Q: What does HSE06 give for a technetium dopant on a gallium site in zincblende GaAs in F-43m (most stable geometry for each charge state) (remark: a doubtful electronic state)?
A: The thermodynamic transition level ε(+1/0) relative to the valence band maximum at a hydrostatic volumetric strain of -1.5% is 0.132 eV, the thermodynamic transition level ε(+1/0) relative to the valence band maximum at a hydrostatic volumetric strain of +1.5% is 0.164 eV, the (+1/0) charge transition level above the VBM at -2% biaxial strain in the (001) plane is 0.063 eV, the (+1/0) charge transition level above the VBM at +2% biaxial strain in the (001) plane is 0.046 eV, the Fermi level above EV at which the stable charge state changes between +1 and 0, at -1% strain under uniaxial stress along [110] is 0.087 eV and the Fermi level above EV at which the stable charge state changes between +1 and 0, at +1% strain under uniaxial stress along [110] is 0.118 eV.

Task: estimate the LAK on r²SCAN geometries result for a Ga atom (bonded to 4 O; 2.65 Å from the defect) at interstitial H (charge -1; as a hydroxyl; nearest metals Zn at 2.4 Å, Ga at 2.4 Å, Zn at 2.5 Å, Zn at 2.6 Å and Ga at 2.6 Å) in amorphous indium gallium zinc oxide with an atomic ratio of In:Ga:Zn = 1:3:6 (remark: such values missed their lab check; a learned potential made the glass; metals trap two of the electrons, and in HSE06 such forms are almost never as stable as charge +1; includes a lasting rearrangement of the glass).
Answer: ⁷¹Ga NMR quadrupolar coupling parameter C_Q 16.9 MHz

Task: estimate the optB86b-vdW result for a bilayer of GaSe-type GaInS2 (S-In-Ga-S from the bottom) on SnSe2 in AbC BaaB stacking (registry given bottom first, anions in caps, strained to a shared lattice constant a) (remark: not checked against measurements).
Answer: electrostatic potential step Δφ across the slab (vacuum above minus below) 244.5 mV, interlayer shear phonon frequency with the layers treated as rigid 14.0 1/cm and layer-breathing mode (LBM) frequency for rigid layers 26.2 1/cm

Q: What does ωB97M-V/SMD//B3LYP-D4 give for the aqueous cleavage of the Ge-H bond of GeH2(SiH3)-H (a cluster model of SiGe) by NH2O⁻ (3 further explicit waters, etchant at 1 mol/L, associative path) (remark: this method missed its lab check)?
A: The Gibbs free energy of the reactant complex relative to the separated reactants at 25 °C is 29.2 kJ mol⁻¹, the Gibbs free energy change for forming the intermediate adduct from the separated reactants at 25 °C is 79.2 kJ mol⁻¹, the ΔG‡ of TS2 (Ge–H scission with H transfer, 25 °C) measured from the separated reactants is 122.8 kJ mol⁻¹ and the ΔGPC relative to isolated reactants (T = 25 °C) is 21.6 kJ mol⁻¹.

Task: estimate the rev-vdW-DF2 result for Al(iPr-amd)(C2H5) adsorbed on Al-terminated Ni2Al3(10-11) (iPr-amd: N,N'-diisopropylacetamidinate) (remark: this method missed its lab check).
Answer: formation energy referenced to solid Al and gas-phase CH4, NH3 and H2 4.98 eV

Task: estimate the ωB97X-D3(BJ) result for the gas-phase abstraction W((CH3)3CN)2(N(CH3)2)2 + CH3 → W((CH3)3CN)2(CH3NCH2)(N(CH3)2) + CH4.
Answer: length of the reacting C–H bond in the first reactant 1.10 Å, C–H Mayer bond order in the first reactant (reacting bond) 0.95, Hirshfeld partial charge on the W atom of the first reactant 0.65 e and net atomic charge on the first reactant's reaction-site C from Hirshfeld population analysis -0.07 e

Q: What does PBEsol on HSE06 geometries give for interstitial H (charge +1; 1.1 Å into the amorphous SiO2 from the interface at the Si face (0001) of 4H-SiC; nearest its centre are H at 0.0 Å, C at 1.1 Å and H at 1.8 Å) in a stack of nitrided 4H-SiC/SiO2 stack with (0001) and (000-1) interfaces (remark: atoms' shifts narrowly missed their lab check; one small model of the interface)?
A: The C 1s ΔBE due to the defect (initial state, single atom, r = 1.1 Å from the defect centre) is -0.07 eV, the O 1s ΔBE due to the defect (initial state, single atom, r = 2.4 Å from the defect centre) is 0.63 eV, the average initial-state Si 2p BE shift due to the defect for 2 atoms 2.5 Å from its center is 0.58 eV, the C 1s ΔBE due to the defect (initial state, single atom, r = 2.7 Å from the defect centre) is 1.59 eV, the Si 2p ΔBE due to the defect (initial state, single atom, r = 2.8 Å from the defect centre) is 1.09 eV and the Si 2p ΔBE due to the defect (initial state, single atom, r = 3.1 Å from the defect centre) is 0.41 eV.

Q: What does PBEsol ΔSCF on r²SCAN+rVV10 geometries give for a surface C atom (bonded to 3 H, and to C of the adsorbate; 1.6 Å above the adsorbate-free surface's top heavy atom) beside reacted AlMe3 (split into C2H6Al (on O) and C2H6 (with CH3 from the slab, with no bond to the surface)) on α-cristobalite SiO2(101) with 4.9 OCH3 per nm² (coverage 0.61 per nm²) (remark: its lab check passed, but had no case like this; other products may be lower)?
A: The EB(C 1s) (adsorbate-free surface E_vac = 0, calibrated to one experimental line) is 289.43 eV.

Q: What does HSE06 give for Cl_O in amorphous In-Ga-Zn-O (In:Ga:Zn = 3:2:1) (remark: a learned potential made the glass; not checked against measurements)?
A: The standard deviation across sites of the reaction energy ΔE for V_O (q = +2) + ½Cl2 → filled vacancy (q = +1) at EF = E_CBM is 0.53 eV.

Task: estimate the RPBE//rev-vdW-DF2 result for H2O adsorbed on Ru(10-15) precovered with 1.2 dmpd per nm² (1.69 nm² cell, dmpd: 2,4-dimethylpentadienyl) (remark: the same calculation in rev-vdW-DF2 missed its lab check on clean surfaces).
Answer: chemisorption or physisorption energy (negative if bound) -0.40 eV

Task: estimate the PBEsol on HSE06 geometries result for a manganese dopant on a titanium site in anatase (TiO2) (charge -1, spin 2, about D2d symmetry, nucleus: Mn with 6 O at 1.90 to 2.02 Å, part of the defect and with the most spin).
Answer: local spin population from Voronoi analysis 3.464 electrons

Task: estimate the r²SCAN result for the V_Ir–B complex in IrO2 in P4_2/mnm (B coordinated by 3 O).
Answer: energy quantum of the softest of the three localised boron vibrations with the host held fixed 69 meV, B vibrational energy ħω (middle of three modes, frozen host lattice) 114 meV and energy of the highest of the three local vibrational modes of B in a frozen host lattice 121 meV

Q: What does r²SCAN give for TaN in P-62m (ε-phase structure, in tension along [0001], other stresses relaxed) (remark: past the first instability in r2SCAN)?
A: The min. phonon freq. (20% tensile strain, small-supercell q-points, excl. Γ acoustic modes, imaginary if < 0) is -4.59 THz, the min. phonon freq. (22.5% tensile strain, small-supercell q-points, excl. Γ acoustic modes, imaginary if < 0) is -7.20 THz, the min. phonon freq. (25% tensile strain, small-supercell q-points, excl. Γ acoustic modes, imaginary if < 0) is -9.19 THz and the min. phonon freq. (27.5% tensile strain, small-supercell q-points, excl. Γ acoustic modes, imaginary if < 0) is -10.85 THz.

Q: What does PBE0-D3(BJ)/SMD//B3LYP-D4 give for the aqueous cleavage of the Si-O bond of Si(CF3)(OH)2-OSiH3 (a cluster model of a low-k film or a silane's monolayer) by HF (3 further explicit waters, etchant at 1 mol/L, associative path) (remark: this method missed its lab check)?
A: The Gibbs free energy of the reactant complex relative to the separated reactants at 25 °C is 10.0 kJ mol⁻¹, the G(TS1) − ΣG(isolated reactants) at 25 °C (Si–F bond formation and 2 H transfers) is 32.4 kJ mol⁻¹, the Gibbs free energy at 25 °C of adduct intermediate Int1 referenced to the infinitely separated reactants is 14.1 kJ mol⁻¹, the free energy of intermediate 2 (an adduct) with respect to the isolated reactants at 25 °C is 32.1 kJ mol⁻¹ and the ΔGPC relative to isolated reactants (T = 25 °C) is 16.1 kJ mol⁻¹.

Q: What does r²SCAN-D4//ωB97X-D3(BJ) give for the gas-phase protolysis TaHCp2(OH)2 + H2O → TaCp2(OH)3 + H2 (remark: the same calculation in ωB97M-V missed its lab check on activation energies)?
A: The ΔH‡(298 K) relative to separated reactants on the singlet surface is 45.4 kJ mol⁻¹.

Task: estimate the harmonic transition-state theory on rev-vdW-DF2 result for the reaction Ni(iPr-amd)2* → Ni(CH3CH(CH3)NC(CH3)NC(CH3)CH3)(iPr-amd)* + H* on Al/Ni-terminated NiAl(110) precovered with 12.2 Al per nm² (1.64 nm² cell, iPr-amd: N,N'-diisopropylacetamidinate) (remark: this method missed its lab check on clean surfaces' barriers; the surface itself rearranges; may be too fast, as any rise to the separated fragments isn't counted).
Answer: log10 of the forward rate constant in s⁻¹ at 200 °C 5.7, log10 of the forward rate constant in s⁻¹ at 300 °C 7.0, log10 of the forward rate constant in s⁻¹ at 400 °C 8.0 and log10 of the reaction probability per gas-surface collision at 300 °C 0.0

Task: estimate the optB88-vdW//rev-vdW-DF2 result for SiH3 on silicon-terminated tetragonal WSi2(112) with a pre-existing N(CH3)2 coverage of 4.0 per nm² (slab area 1.24 × 10⁻¹⁴ cm² per cell) (remark: the same calculation in rev-vdW-DF2 missed its lab check on clean surfaces; an adsorbed state may be short-lived).
Answer: adsorption energy penalty vs. the clean surface (positive = weaker binding) 0.37 eV

Task: estimate the PBEsol ΔSCF on r²SCAN+rVV10 geometries result for a C atom (in C5H13AlO; bonded to H, O and 2 C) of reacted AlMe2(OiPr) (turned into C5H14AlO2 (with OH from the slab, on Si)) on Si0.5Ge0.5(100) passivated with OH on the Si end and H on the Ge end of every dimer, switching sides from one dimer to the next in the row (adsorption density 0.82 nm⁻²) (remark: its lab check passed, but had no case like this; one random arrangement of the alloy; other products may be lower; less sure, as electrons probably drifted into a level that the hole pulls down).
Answer: EB(C 1s) (adsorbate-free surface E_vac = 0, calibrated to one experimental line) 290.95 eV

Q: What does binary-encounter-Bethe (BEB) theory on G0W0 levels//ωB97X-D3(BJ) give for gaseous Te(SiMe3)2 (name: bis(trimethylsilyl)tellurium) (remark: not checked against measurements)?
A: The σ_ion (total, electron impact, 8 eV) is 0.117 Å², the σ_ion (total, electron impact, 10 eV) is 1.20 Å², the σ_ion (total, electron impact, 12 eV) is 3.14 Å², the σ_ion (total, electron impact, 15 eV) is 7.03 Å², the σ_ion (total, electron impact, 20 eV) is 15.1 Å² and the σ_ion (total, electron impact, 30 eV) is 25.4 Å².

Task: estimate the r²SCAN+rVV10 result for the reaction O-AlEt2* + O3 → O-AlEt(OOOEt)* (oxidant's insertion; following O-H* + AlEt3 → O-AlEt2* + C2H6; the grafted Al is bonded to one O and one OH of the surface) on hydroxylated α-Al2O3(0001) surface (15.3 bridging OH nm⁻²) (slab model with a 1.37 nm² lateral cell).
Answer: change in zero-point energy from the separated reactants to the product 0.16 eV

Q: What does r²SCAN+rVV10 give for the reaction Al-O + H2 → Al-H + H-O of one molecule with one Al-O bond in HfAl2O5 in the amorphous state (for one 1.8 Å Al–O bond chosen for its low-energy transition state, attacked Al coordinated by 4 O, leaving O by 3 Al, Al–O–Al angles 120° and 131° to that bond) (remark: a learned potential made the glass)?
A: The calculated Eg(Γ) before the molecule arrives is 4.72 eV, the calculated band gap Eg of the simulation cell (Γ point, pre-reactive complex) is 4.82 eV, the calculated zone-center band gap of the transition-state supercell is 4.70 eV and the calculated zone-centre energy gap of the cell at the product geometry is 4.46 eV.

Q: What does HSE06 (relaxed in HSE06) give for H at an interstitial site in amorphous In-Al-Zn oxide (In:Al:Zn = 3:1:2 at. ratio) (EF at CBM, ½H2 as reference state, 154-atom structure no. 5) (remark: a learned potential made the glass; the activation energy is too high, to judge by measurements on In-Ga-Zn oxides)?
A: The ΔEf(min) + ΔEm(long-range) for charge state +1 is 0.36 eV.

Task: estimate the HSE06 result for F_O in low-density a-InGaZnO4 (4.75 g/cm³) (where the removed O had bonds to Ga (1.88 Å), Zn (2.01 Å) and In (2.26 and 2.45 Å)) (remark: a learned potential made the glass; not checked against measurements; one site in one model; includes a lasting rearrangement of the glass).
Answer: Fermi level, counted upwards from the conduction band minimum, at which the ion takes two electrons and parts into a neutral O vacancy and a distant ion (charge +1) 0.55 eV

Task: estimate the HSE06 result for titanium in an interstitial position in orthorhombic Sb2Se3 (remark: this charge state isn't settled).
Answer: nearest-neighbour distance dNN of Ti (neighbour: Se), charge +4 2.38 Å, nearest-neighbour distance dNN of Ti (neighbour: Se), charge +3 2.45 Å, nearest-neighbour distance dNN of Ti (neighbour: Se), charge +2 2.58 Å and nearest-neighbour distance dNN of Ti (neighbour: Se), charge -1 2.38 Å

Task: estimate the rev-vdW-DF2 result for the reaction Ni(CH2CHCH2)(Cp)* → Ni(CH2CHCH)(Cp)* + H* on Ni-terminated δ-Ni2Si(100) (axes b < a < c) precovered with 1.9 CH2CHCH2 per nm² (slab area 1.05 × 10⁻¹⁴ cm² per cell) (remark: this method missed its lab check on clean surfaces' barriers; the layer rearranges into a higher form than its reference, and a lower one may exist; it binds differently on the clean surface).
Answer: difference in gas-referenced transition-state energy between the covered and clean surfaces (covered − clean) 1.51 eV

Q: What does r²SCAN + T-matrix and Boltzmann transport give for a cobalt dopant on a carbon site in zincblende SiC (q = +2, S = 1/2, Co displaced into an interstitial-vacancy-like configuration, defect density 1e20 cm⁻³, without electron-phonon scattering) (remark: this method missed its lab check on dopants that give free carriers; leaves out scattering by the defect's spin or reorientation; rough, as a distortion around the defect is nearly unstable)?
A: The mean rate of pure mass-difference scattering of phonons by defects at 2 THz is 0.20 ns⁻¹, the mean rate of pure mass-difference scattering of phonons by defects at 3 THz is 1.3 ns⁻¹, the mean rate of pure mass-difference scattering of phonons by defects at 4 THz is 5.5 ns⁻¹, the mean rate of pure mass-difference scattering of phonons by defects at 6 THz is 77 ns⁻¹, the mean rate of pure mass-difference scattering of phonons by defects at 8 THz is 130 ns⁻¹ and the mean rate of pure mass-difference scattering of phonons by defects at 12 THz is 49 ns⁻¹.

Q: What does r²SCAN+rVV10 on rescaled PBEsol geometries give for a (375)-oriented TiN surface in Fm-3m (unreconstructed, vicinal to Ti-terminated (111), second-lowest-energy step-edge termination (PBEsol, midway chemical potentials), least-coordinated atom Ti with 2 neighbours, stoichiometric) (remark: not checked against measurements; run without spin, though a magnetic state lies lower)?
A: The surface energy (chemical potentials midway between the pure elements' limits) is 4.38 J m⁻².

Q: What does PBEsol with a finer k-mesh on r²SCAN+rVV10 geometries give for a wurtzite-phase GaN(0001) capacitor with SrO-terminated SrVO3(001) top and bottom electrodes shorted together (ferroelectric thickness 8 cation layers, mismatch strain applied to the cubic perovskite SrVO3, abrupt junctions, one domain) (remark: the same calculation in r2SCAN+rVV10 missed its lab check; an electrode reconstructed; sensitive to spin; carriers spilled into the film in r2SCAN+rVV10, so barriers and fields reflect a pinned band edge, not the interface; includes any change in the interface's bonding)?
A: The ΔφBn on switching P from pointing toward the electrode to pointing away from it is 2.75 eV.

Task: estimate the harmonic transition-state theory on r²SCAN+rVV10//rev-vdW-DF2 result for the reaction Rh(cyclo[CH2CHCHCHCHCH])(MeCp)* → Rh(MeCp)* + cyclo[CH2CHCHCHCHCH]* on Rh(100) (remark: the same calculation in rev-vdW-DF2 missed its lab check on barriers; a ligand is bound by another atom than usual; an adsorbate's ring lies on the surface, and has nearly left its metal; the barrier may be too low, as DFT didn't follow the whole path).
Answer: common logarithm of the rate constant of the back reaction in s⁻¹ per site, at 300 °C and unit coverages 5.1

Task: estimate the CCSD(T)//ωB97X-D3(BJ) result for the homogeneous gas-phase silylation step CuI + Si2Cl6 → Cu(SiCl3) + SiCl3I (remark: not checked against measurements; the saddle lies below the separated products; its basis overbinds saddles with such heavy atoms, so the barrier is probably too low).
Answer: ΔH‡(298 K) relative to separated reactants on the singlet surface -1.7 kJ mol⁻¹

Q: What does r²SCAN+rVV10 give for one Xe atom in GeSe2 in the amorphous state (at one cell's bottleneck, in a ring of 10 Ge and 10 Se atoms, centred 2.48 Å from the nearest atom of the undisturbed glass, closest contact Xe to Se 3.20 Å, at the transition state) (remark: a learned potential made the glass; the top is approximate, as no saddle converged)?
A: The Xe Bader charge is 0.02 e, the largest shift in position of a host atom is 1.34 Å and the glass deformation energy E_def is 0.75 eV.

Q: What does HISS give for a carbon dopant on an oxygen site in rutile SnO2 in P4_2/mnm (magnetic moment 0 μB in charge state +4 and 1 μB in charge state +3, metastable configuration in charge states +4 and +3) (remark: it has rearranged away from the named sites; one charge is never the lowest (negative U); the same atoms are lower as another defect; an unsure charge correction)?
A: The generalized coordinate change ΔQ, charge states +4/+3 is 2.99 amu^½ Å and the maximum ionic displacement between the +4 and +3 charge states is 0.21 Å.